Simulation summary

Within DFT-r2SCAN, CaPdP in P-6m2 is found to have a formation energy of -1.12 eV per atom.

Within DFT-HSE06, AgIn2AsSe2 in I-4m2 is found to have a calculated band gap of 0.54 eV.

Within r2SCAN+rVV10, C6H5O3PSn in Cc is found to have an energy above hull of 118 meV/atom, a cohesive energy of 5.20 eV/atom, a density of 2.49 g/cm³ and a formation energy with spin-orbit coupling of -0.605 eV/atom.

Within DFT-r2SCAN, CaScMg2 in P4/mmm is found to have a formation energy of -0.04 eV per atom.

C8H12O2 in P21 was studied in r2SCAN with spin–orbit coupling, where its r2SCAN gap with the coupling equals 3.40 eV.

Rb5LiNiSi2O8 in C2/c was studied in r2SCAN+U, where its nearest neighbours (Si–O) equals 1.62 Å, its nearest neighbours (Ni–O) equals 1.90 Å, its nearest neighbours (Li–O) equals 1.93 Å and its nearest neighbours (Rb–O) equals 2.78 Å.

KAl2O2(PO4) in C2/c was studied in DFT-r2SCAN, where its quadrupole coupling size (Al) equals 4.91 MHz, its highest NQR line (Al) equals 1.35 MHz, its field gradient Vzz (P) equals 0.37 ×10²¹ V/m² and its field gradient's asymmetry (P) equals 0.04.

BaCaMgSbAs in Cmc21 was studied in r2SCAN+rVV10, where its mean Bader basin volume (Ba) equals 30.1 Å³, its mean Bader basin volume (Ca) equals 14.9 Å³, its mean Bader basin volume (Mg) equals 7.4 Å³, its mean Bader basin volume (Sb) equals 56.2 Å³ and its mean Bader basin volume (As) equals 43.6 Å³.

(NH4)2Mg3(SO4)3(OH)2·2H2O in Cmc21 was studied in r2SCAN+rVV10, where its formation energy equals -1.49 eV per atom.

Within r2SCAN+rVV10, Li2SnI6 in P-31m is found to have an energy above hull of 7 meV/atom, a cohesive energy of 2.54 eV/atom, a density of 4.77 g/cm³ and a formation energy with spin-orbit coupling of -0.817 eV/atom.

Within DFT-r2SCAN, Hf4Cu2In5 in P2/m is found to have a magnetisation of 0.042 T and a spin polarisation at Fermi level of -12 %.

Within DFT-r2SCAN, ZrPdCuAl in P-3m1 is found to have a mean interband ε2 from 800 to 2500 nm of 25.

Within DFT-r2SCAN, Rh7Ir5 in Cmmm is found to have an interband ε2 (3 eV) of 16 and an interband ε2 (5 eV) of 4.0.

Within DFT-r2SCAN, AgAu7Ga3 in C2/m is found to have an electrons per atom (filled shells, Ag 4d) of 9.9, a band centre from the Fermi level (filled shells, Ag 4d) of -4.27 eV, an electrons per atom (filled shells, Au 5d) of 9.7, a band centre from the Fermi level (filled shells, Au 5d) of -4.75 eV, an electrons per atom (filled shells, Ga 4s) of 1.4 and a band centre from the Fermi level (filled shells, Ga 4s) of -6.69 eV.

K2UMoO6 in I4/mmm was studied in r2SCAN+U, where its electron density of states mass equals 5.1 m_e, its effective density of conduction states at 300 K equals 2.9e+20 per cm³, its distance to the next conduction band of its spin equals 0.11 eV, its hole mass equals 4.2 m_e, its hole density of states mass equals 5.2 m_e and its effective density of valence states at 300 K equals 2.9e+20 per cm³.

Within r2SCAN+rVV10 shifted to the HSE06 gap, CsK2TlCl4 in P2/m is found to have an onset of direct absorption at 1 per μm of 5.18 eV, a calculated onset above band gap of 0.14 eV, an onset of direct absorption at 10 per μm of 5.45 eV, a direct absorption at 589 nm of 0.00 per μm and an efficiency of an ideal solar cell 0.5 μm thick by direct absorption of 0.0 %.

YbIrGe3 in I4mm was studied in DFT-r2SCAN, where its permittivity at 633 nm (ε1) equals -8.1 and its permittivity at 633 nm (ε2) equals 22.

Within r2SCAN+U+rVV10, K2LiVBr6 in C2/m is found to have a hole mass (along b) of 4.9 m_e, a hole mass (at 9° from c) of 5.9 m_e and a hole mass (at 9° from the normal to the bc plane) of 14 m_e.

SrCaSn4 in F-43m was studied in DFT-r2SCAN, where its states at the Fermi level equals 0.26 per eV per atom.

Within DFT-r2SCAN, C40 tantalum digermanide in P6422 is found to have a formation energy of -0.20 eV per atom.

Within DFT-r2SCAN, Y2Zn in Pnma is found to have a plasma frequency of 1.43 eV, a rms Fermi velocity of 2.66 ×10⁵ m/s, a resistivity times mean free path of 69.3 ×10⁻¹⁶ Ω m², a lowest plasma frequency of 1.28 eV, a highest plasma frequency of 1.55 eV and a resistivity times mean free path along best axis of 57.5 ×10⁻¹⁶ Ω m².

Cs2NiAtO6 in C2/m was studied in r2SCAN+U, where its electrons per atom (filled shells, Cs 5p) equals 6.0, its band centre from the valence band top (filled shells, Cs 5p) equals -6.26 eV, its electrons per atom (filled shells, Ni 3d) equals 8.1, its band centre from the valence band top (filled shells, Ni 3d) equals -3.21 eV, its electrons per atom (filled shells, At 6p) equals 1.6 and its band centre from the valence band top (filled shells, At 6p) equals -5.26 eV.

Within DFT-r2SCAN, KPbVO4 in Pnma is found to have a nearest neighbours (V–O) of 1.68 Å, a nearest neighbours (Pb–O) of 2.33 Å and a nearest neighbours (K–O) of 2.75 Å.

Mg3PtBi in P21/m was studied in DFT-r2SCAN, where its elastic constant (C11) equals 71.1 GPa, its elastic constant (C12) equals 31.9 GPa, its elastic constant (C13) equals 39.7 GPa, its elastic constant (C22) equals 108 GPa, its elastic constant (C23) equals 31.5 GPa and its elastic constant (C33) equals 58.7 GPa.